Simulation summary

| Formula | Space group | Method | Electron density-of-states effective mass [mₑ] | Electron effective density of states (Nc) at 300 K [per cm³] | Energy distance from the lowest conduction band to the next [eV] | m_h* [mₑ] | m*_DOS,h [mₑ] | N_v at 300 K [per cm³] |
|---|---|---|---|---|---|---|---|---|
| rhombohedral Bi2CdPtO6 | R3, no. 146 | r²SCAN | 1.4 | 4.1e+19 | 1.50 | 2.3 | 6.1 | 3.8e+20 |